hexagonal Co₃N by HSEsol -> largest spin moment on one atom 1.760 μB
YCuW₂O₈ (space group No. 13), nickel-for-copper substitution (Ni_Cu), site fraction 1/4 by HSE (remark: doubtful: it includes the strain energy of another functional's geometry) -> substitution energy -0.2 eV
IrZn₈ (space group No. 139), (100) slab, d_slab = 16.3 Å by HISS -> work function 4.0 eV
AuGeP₂ (space group No. 122) by r²SCAN+SOC -> density of states within about 0.2 eV of the Fermi level 0.479 states/eV per atom
Fr₂TlAlF₆ (space group No. 225), (110) slab, d_slab = 6.4 Å by r²SCAN+D3(BJ) -> surface energy 0.3 J/m2
MgHgZn₂Se₄ (space group No. 121), silver-for-zinc substitution (Ag_Zn), site fraction 1/8 by r²SCAN -> substitution energy 2.1 eV
WSTe, neutral vacant tungsten site (Va_W) (12-fold site) in a sheet, 36 atoms per supercell, pure elements as reference by r²SCAN+D3(BJ)+SOC (remark: doubtful: it includes the strain energy of another functional's geometry) -> formation energy 3.8 eV
MgO, cobalt-for-magnesium substitution (Co_Mg), site fraction 1/27 by LDA+U -> net spin moment of the cell 3.001 μB, largest spin moment on one atom 2.641 μB
CoTi₂S₄ (space group No. 12), (100) slab, d_slab = 16.4 Å by r²SCAN (remark: doubtful) -> surface energy 2.0 J/m2
4H-ZnS (space group No. 186), scandium-for-zinc substitution (Sc_Zn) (site 2 of 2), site fraction 1/16 by HSE -> computed widest gap near the Fermi level 3.261 eV, computed gap between filled and empty levels 0.000 eV; vs experiment: undoped ZnS (4H, P63mc): band gap 3.85 eV
Pt₄AuSn (space group No. 11), (001) slab, d_slab = 20.8 Å by GGA-PBEsol -> density of states within about 0.2 eV of the Fermi level 0.718 states/eV per atom
Mn₂NiAl₃ (space group No. 123) by DFT-LDA -> net magnetic moment 0.7 μB/atom
TaSn₃S₈ (space group No. 12) by r²SCAN+D3(BJ) -> computed band gap 0.0 eV
Nb2RhCo2 (space group P4/mbm) by SevenNet-0 (machine-learned potential) -> shear modulus (Hill average) 31.23 GPa, Young's modulus (Hill average) 89.33 GPa, elastic constant C11 248.3 GPa, elastic constant C12 188.6 GPa, elastic constant C13 205.4 GPa, elastic constant C33 225.6 GPa
SrCaHgP2 (space group Cmc21), (100) surface, 8.5 Å film by r²SCAN+D4 -> surface energy 1.1 J/m2
AsSBr (space group P21/m) by rVV10 -> computed band gap 1.1 eV; vs experiment: AsSBr (phase not stated): band gap 2.5 eV (temperature dependence of conductivity)
AuInSn (space group No. 8), neutral tin interstitial (Snᵢ), 36 atoms per supercell, pure elements as reference by PET-OMAD-S (machine-learned potential) -> formation energy 1.4 eV
ordered WS₀.₅Te₁.₅ (space group No. 6) by r²SCAN+D3(BJ) -> lattice constant a 6.138 Å, lattice constant b 3.407 Å, lattice constant c 14.21 Å, density 8.768 g/cm³, mean distance to the nearest neighbour 2.608 Å, β of the conventional cell 94.12 °
CaMo₆Te₆ (space group No. 174), neutral vacant tellurium site (Va_Te) (site 2 of 2), 26 atoms/cell by r²SCAN -> computed gap between filled and empty levels 0.045 eV
Au₇Ag₃ (space group No. 2), neutral vacant gold site (Va_Au) (site 2 of 4), 30 atoms/cell by GGA-PBEsol (remark: doubtful) -> density of states within about 0.4 eV of the Fermi level 0.264 states/eV per atom
TiSe (space group Pnma), (110) surface, 9.0 Å film by r²SCAN -> surface energy 1.3 J/m2
Ca₂Ir₃AuGe₄ (space group No. 115), neutral vacant gold site (Va_Au), 40 atoms per supercell, pure elements as reference by HSE (remark: doubtful: it includes the strain energy of another functional's geometry) -> formation energy -0.1 eV
CaIrP (space group No. 198) by PET-MAD-S 1.6 (machine-learned potential) (remark: without LO-TO splitting) -> highest zone-center phonon frequency 437 cm-1
YPt₂Zn (space group No. 123), neutral platinum-on-zinc antisite defect (Pt_Zn), 32 atoms/cell by GGA-PBEsol -> density of states within about 0.4 eV of the Fermi level 0.269 states/eV per atom